DFT results

When the (110) Zn2HgMgS4 surface (I-42m, No. 121) is calculated with r²SCAN+rVV10, the specific surface energy is 0.62 J/m².
When the (210) half-Heusler BiPtLa surface is calculated with r²SCAN+rVV10, the specific surface energy is 1.14 J/m².